Within r2SCAN+rVV10, P6/mmm SrPd5(0001) on Pm-3m VRh3(111) is found to have a work of separation (WoS) of 4.12 J/m2, a shortest interfacial contact distance of 2.68 Å and a work function difference (SrPd5 minus VRh3) of -0.0447 eV. Within r2SCAN, Al2OSc4 in I4/mmm is found to have a density of 3.06 g/cm³, a signed distance to the hull of all other phases (positive above) of 119 meV per atom, an atomisation energy per atom of 4.87 eV per atom and a N(E_F) of 0.17 per eV per atom. Within r2SCAN+rVV10, Ti5Te4(110) deposited on Nb5Te4(110), fit 2 is found to have a work of separation (WoS) of 1.26 J/m2, a shortest interfacial contact distance of 2.71 Å and a work function difference (Ti5Te4 minus Nb5Te4) of -0.0907 eV. CaH2(011) on ZnSnP2(110) was studied in r2SCAN+rVV10 with HSE06 band edges, where its E_v(CaH2) - E_v(ZnSnP2) equals -1.60 eV and its E_c(CaH2) - E_c(ZnSnP2) equals 0.813 eV. R-3m B13C2(01-12) on R3c BiFeO3(11-20) was studied in r2SCAN+rVV10 (remark: this method failed a lab check: work of separation), where its work of separation (WoS) equals 3.65 J/m2. B(01-12) on Pr2O2Se(0001) was studied in r2SCAN+rVV10 with HSE06 band edges (remark: 4f levels left out), where its E_v(B) - E_v(Pr2O2Se) equals 1.86 eV and its E_c(B) - E_c(Pr2O2Se) equals 0.906 eV. BaI2(100) deposited on MgTe(11-20) was studied in r2SCAN+rVV10, where its work of separation (WoS) equals 0.573 J/m2, its shortest interfacial contact distance equals 2.79 Å and its interfacial dipole shift equals -0.235 eV. Within r2SCAN+rVV10, Li2CeP2(0001) deposited on rhombohedral InSe(0001) is found to have a work of separation (WoS) of 0.395 J/m2, a shortest interfacial contact distance of 2.64 Å and an interfacial dipole shift of -0.652 eV. δ-NbN(100) deposited on Ba2HfS4(001) was studied in r2SCAN+rVV10 (remark: this method failed a lab check: work of separation), where its work of separation (WoS) equals 0.845 J/m2. Within HSE06 + SOC, InP/MgSe on InP(110) (remark: this method failed a lab check: barrier for electrons) is found to have an E_c(MgSe) - E_c(InP) of 0.751 eV. a MoSeTe/WTe2 heterobilayer was studied in r2SCAN+rVV10 with HSE06 band edges, where its E_c(MoSeTe) - E_c(WTe2) equals 0.167 eV. BaZnOS(110) deposited on TiO2(110) [P42/mnm] was studied in r2SCAN+rVV10, where its work of separation (WoS) equals 1.73 J/m2, its shortest interfacial contact distance equals 1.95 Å and its interfacial dipole shift equals -1.74 eV. Sr2PdO3(101) on WSe2(0001) was studied in r2SCAN+rVV10 with HSE06 band edges, where its E_v(Sr2PdO3) - E_v(WSe2) equals 0.144 eV and its E_c(Sr2PdO3) - E_c(WSe2) equals 0.759 eV. Au2SrZn3 in P6/mmm was studied in PBEsol, where its calculated VBM–CBM gap equals 0.00 eV. Within r2SCAN+rVV10, NiSi2(111) deposited on MgAl2C2(0001) is found to have a shortest interfacial contact distance of 1.95 Å and an interfacial dipole shift of 1.04 eV. Within HSE06 with r2SCAN's spin-orbit shift, a SnS/PbI2 heterobilayer is found to have a calculated band gap of PbI2 of 2.54 eV and a calculated band gap of SnS of 2.13 eV. Fm-3m Ni(111) on Pmc21 AlInN2(010) [wurtzite (10-10)] was studied in r2SCAN+rVV10 with HSE06 band edges (remark: this method failed a lab check: a barrier's change between two metals on one substrate), where its Schottky barrier Φ_n equals 0.788 eV and its Schottky barrier Φ_p equals 1.73 eV. Within r2SCAN+rVV10 with HSE06 band edges, a WP2(021) contact to MgPSe3(0001) (remark: this method failed a lab check: a barrier's change between two metals on one substrate) is found to have a Schottky barrier Φ_n of 1.59 eV and a Schottky barrier Φ_p of 1.42 eV. DyH2(110) deposited on YH2(110), fit 3 was studied in r2SCAN+rVV10, where its work of separation (WoS) equals 2.80 J/m2, its shortest interfacial contact distance equals 2.24 Å and its work function difference (DyH2 minus YH2) equals 0.0470 eV. Within r2SCAN+rVV10 with HSE06 band edges, a WTeSe/PtSSe heterobilayer (remark: this method failed a lab check: barrier for holes) is found to have an E_v(PtSSe) - E_v(WTeSe) of -0.610 eV. a ZrSi2(010) contact to hexagonal CdSe(11-20) was studied in r2SCAN+rVV10 with HSE06 band edges (remark: this method failed a lab check: a barrier's change between two metals on one substrate), where its Schottky barrier Φ_n equals -0.0986 eV and its Schottky barrier Φ_p equals 1.56 eV. Within r2SCAN+rVV10, TiAlN2(001) [rock salt (100)] deposited on Mg2Sn(111) (remark: this method failed a lab check: work of separation) is found to have a work of separation (WoS) of 1.01 J/m2. the Co(0001)/1L GaSe junction was studied in r2SCAN+rVV10, where its work of separation without relaxation equals 0.803 J/m2, its interfacial spacing equals 2.38 Å, its work function Φ of the contact equals 5.11 eV and its sheet-induced vacuum level shift equals -1.07 eV. Within r2SCAN+rVV10, Cmcm TiSi2(001) on P63/mmc Ru(10-10) is found to have a work of separation (WoS) of 5.06 J/m2, a shortest interfacial contact distance of 2.32 Å and a work function difference (TiSi2 minus Ru) of -0.393 eV. Ia-3 Y2O3(110) on Fm-3m MgS(100) was studied in r2SCAN+rVV10 with HSE06 band edges, where its E_v(Y2O3) - E_v(MgS) equals -2.33 eV and its E_c(Y2O3) - E_c(MgS) equals -0.490 eV. Within r2SCAN+rVV10, YPt2(110) deposited on Zn2PN3(100) (remark: this method failed a lab check: work of separation) is found to have a work of separation (WoS) of 2.25 J/m2. Al(111) deposited on MgCu2(111) was studied in r2SCAN+rVV10, where its work of separation (WoS) equals 3.39 J/m2, its shortest interfacial contact distance equals 2.50 Å and its work function difference (Al minus MgCu2) equals -0.388 eV. Within r2SCAN+rVV10 with HSE06 band edges, rhombohedral CuAlO2(01-12) on GaAs(100), fit 2 is found to have an E_v(CuAlO2) - E_v(GaAs) of -2.05 eV and an E_c(CuAlO2) - E_c(GaAs) of 0.143 eV. Within r2SCAN+rVV10, ZnSiN2(010) deposited on Bi2Te2Se(0001) is found to have a work of separation (WoS) of 0.430 J/m2, a shortest interfacial contact distance of 2.82 Å and an interfacial dipole shift of 0.621 eV. Within r2SCAN+rVV10, Sn(110) deposited on CuAl(11-2) is found to have a work of separation (WoS) of 2.09 J/m2, a shortest interfacial contact distance of 2.60 Å and a work function difference (Sn minus CuAl) of 0.320 eV. Within r2SCAN+rVV10, Pm-3m CoAl(110) on P63/mmc GaS(0001) is found to have a shortest interfacial contact distance of 2.15 Å and an interfacial dipole shift of 0.490 eV. the Ta-ended ε-TaN-type TaN(0001)/NiAl(110) interface was studied in r2SCAN+rVV10, where its interfacial cleavage energy equals 5.07 J/m2, its adhesion energy W_ad (capped at twice the metal's surface energy) equals 4.00 J/m2, its contact angle equals 0 deg and its interfacial separation equals 2.02 Å.